Simulation summary

When an In atom (bonded to 5 O; 3.15 Å from the defect) at interstitial H (charge -1; as a hydroxyl; nearest metals Ga at 2.3 Å, Ga at 2.6 Å, Ga at 2.7 Å, In at 2.8 Å and Ga at 3.1 Å) in amorphous In-Ga oxide (In:Ga = 1:2) is calculated with r²SCAN (remark: not checked against measurements; a learned potential made the glass; metals trap two of the electrons, and in HSE06 such forms are almost never as stable as charge +1; includes a lasting rearrangement of the glass; without the cell's charged background, about 0.2 eV higher per unit of positive charge; with the core hole its sign may differ), the In 1s XPS binding energy shift (initial-state approximation) referenced to the mean of all In sites in the defect-free film is 0.52 eV and the initial-state indium 1s core-electron binding energy minus that of the same atom without the defect is 0.20 eV.

We ran r²SCAN on an In atom (bonded to 6 O; 3.88 Å from the defect) at an O vacancy (charge 0; the missing O was bonded to 2 In and 1 Ga; nearest metals Ga at 1.5 Å, In at 1.8 Å, In at 2.4 Å, Zn at 3.2 Å and Zn at 3.2 Å) in amorphous InGaZnO4 (cooled at 3 K/ps) (remark: not checked against measurements; a learned potential made the glass; with the core hole its sign may differ) and found that its In 1s XPS binding energy shift (initial-state approximation) referenced to the mean of all In sites in the defect-free film is 0.20 eV and its initial-state indium 1s core-electron binding energy minus that of the same atom without the defect is 0.26 eV.

When an In atom (bonded to 6 O; 2.73 Å from the defect) at interstitial H (charge -1; as a hydroxyl; nearest metals Ga at 2.5 Å, Zn at 2.7 Å, In at 2.7 Å, Zn at 3.1 Å and In at 3.2 Å) in amorphous In-Ga-Zn oxide (In:Ga:Zn = 4:1:1) is calculated with r²SCAN (remark: not checked against measurements; a learned potential made the glass; it may ionize in a larger cell; metals trap two of the electrons, and in HSE06 such forms are almost never as stable as charge +1; without the cell's charged background, about 0.2 eV higher per unit of positive charge; with the core hole its sign may differ), the In 1s XPS binding energy shift (initial-state approximation) referenced to the mean of all In sites in the defect-free film is -0.37 eV and the initial-state indium 1s core-electron binding energy minus that of the same atom without the defect is 0.03 eV.

We ran r²SCAN on an In atom (bonded to 6 O; 3.50 Å from the defect) at interstitial H (charge +1; as a hydroxyl; nearest metals Zn at 2.3 Å, In at 2.6 Å, In at 2.7 Å, In at 2.9 Å and In at 2.9 Å) in a-InGaZnO (In:Ga:Zn = 2:1:1) (remark: not checked against measurements; a learned potential made the glass; without the cell's charged background, about 0.2 eV higher per unit of positive charge; with the core hole its sign may differ) and found that its In 1s XPS binding energy shift (initial-state approximation) referenced to the mean of all In sites in the defect-free film is 0.01 eV and its initial-state indium 1s core-electron binding energy minus that of the same atom without the defect is 0.06 eV.